Computed values

* Co4 Fe3 Ni1 [Amm2, #38]: PET-OMat-S (machine-learned potential) bulk elastic modulus 61 GPa
* TiSiO4 [F-43m]: rigid-ion Morse (force field) bulk elastic modulus 109 GPa
* Cd6Zn3HgSe2Te8 [C2]: Stillinger-Weber (force field) bulk elastic modulus 48 GPa
* C2 Hf1 N2 Zr3 [Cm, #8]: PET-OMat-S (machine-learned potential) bulk elastic modulus 233 GPa
* As1 Ga3 P1 Sb1 [Imm2, #44]: DFT-PBEsol bulk elastic modulus 66 GPa
* SnGeSi2O8 [P1]: DFT-PBEsol bulk elastic modulus 12 GPa
* Pd1 Pt7 Se8 [Pm, #6]: PET-OMat-S (machine-learned potential) bulk elastic modulus 113 GPa
* Al1 Ga2 In1 O6 [R3, #146]: MACE-MPA-0 (machine-learned potential) bulk elastic modulus 186 GPa
* CsKBr2 [R-3m]: DFT-PBE bulk elastic modulus 12 GPa
* Ga2AlPAs2 [Imm2]: PET-MAD-S 1.6 (machine-learned potential) bulk elastic modulus 69 GPa
* KLi4TaO5 [P-1]: SevenNet-0 (machine-learned potential) bulk elastic modulus 65 GPa
* Cd1 Hg2 S4 Zn1 [Amm2, #38]: Stillinger-Weber (force field) bulk elastic modulus 67 GPa